Simulation summary

Within SevenNet-l3i5 (machine-learned potential), KAgTe (P6<sub>3</sub>/mmc) is found to have a c<sub>44</sub> of 8.03 GPa, a Poisson's ratio (Voigt–Reuss–Hill average) of 0.276, an isotropic aggregate V<sub>P</sub> of 2.878 km s⁻¹, a transverse wave speed c<sub>T</sub> in a polycrystalline solid of 1.602 km s⁻¹ and a θ<sub>D</sub> from elastic constants of 165.2 K.
Ti<sub>2</sub>WNbC<sub>4</sub> (P4mm) was studied in PET-MAD-S 1.6 (machine-learned potential), where its c<sub>44</sub> equals 133.0 GPa, its Poisson's ratio (Voigt–Reuss–Hill average) equals 0.237, its isotropic aggregate V<sub>P</sub> equals 7.637 km s⁻¹, its transverse wave speed c<sub>T</sub> in a polycrystalline solid equals 4.484 km s⁻¹ and its θ<sub>D</sub> from elastic constants equals 675.5 K.
Sn<sub>2</sub>NiF<sub>6</sub> (P-3) was studied in BEEF-vdW, where its c<sub>44</sub> equals 8.35 GPa, its maximum local spin moment equals 1.684 μ_B, its Poisson's ratio (Voigt–Reuss–Hill average) equals 0.234, its isotropic aggregate V<sub>P</sub> equals 2.926 km s⁻¹, its transverse wave speed c<sub>T</sub> in a polycrystalline solid equals 1.723 km s⁻¹ and its θ<sub>D</sub> from elastic constants equals 228.2 K.
Within MACE-MPA-0+D3(BJ) (machine-learned potential), ordered SrGe<sub>0.5</sub>Si<sub>0.5</sub>N<sub>2</sub> (I-4) is found to have a c<sub>44</sub> of 84.50 GPa, a Poisson's ratio (Voigt–Reuss–Hill average) of 0.272, an isotropic aggregate V<sub>P</sub> of 6.784 km s⁻¹, a transverse wave speed c<sub>T</sub> in a polycrystalline solid of 3.796 km s⁻¹ and a θ<sub>D</sub> from elastic constants of 528.3 K.
InAlTe<sub>3</sub> (R3c) was studied in PET-OMAD-S (machine-learned potential), where its c<sub>44</sub> equals 10.63 GPa, its Poisson's ratio (Voigt–Reuss–Hill average) equals 0.369, its isotropic aggregate V<sub>P</sub> equals 3.420 km s⁻¹, its transverse wave speed c<sub>T</sub> in a polycrystalline solid equals 1.558 km s⁻¹ and its θ<sub>D</sub> from elastic constants equals 170.3 K.
Within MACE-MPA-0 (machine-learned potential), Ba<sub>2</sub>Cd<sub>2</sub>As<sub>2</sub>O (I4/mmm) is found to have a c<sub>44</sub> of 16.76 GPa, a Poisson's ratio (Voigt–Reuss–Hill average) of 0.305, an isotropic aggregate V<sub>P</sub> of 3.487 km s⁻¹, a transverse wave speed c<sub>T</sub> in a polycrystalline solid of 1.848 km s⁻¹ and a θ<sub>D</sub> from elastic constants of 206.8 K.
NaSnGaF6 (P312) was studied in PET-MAD-S 1.6 (machine-learned potential), where its c<sub>44</sub> equals 29.94 GPa, its Poisson's ratio (Voigt–Reuss–Hill average) equals 0.364, its isotropic aggregate V<sub>P</sub> equals 4.383 km s⁻¹, its transverse wave speed c<sub>T</sub> in a polycrystalline solid equals 2.027 km s⁻¹ and its θ<sub>D</sub> from elastic constants equals 279.6 K.
Cd<sub>2</sub>HgZn<sub>3</sub>S<sub>6</sub> (P3m1) was studied in PET-OMat-S (machine-learned potential), where its c<sub>44</sub> equals 20.51 GPa, its Poisson's ratio (Voigt–Reuss–Hill average) equals 0.325, its isotropic aggregate V<sub>P</sub> equals 4.281 km s⁻¹, its transverse wave speed c<sub>T</sub> in a polycrystalline solid equals 2.179 km s⁻¹ and its θ<sub>D</sub> from elastic constants equals 254.9 K.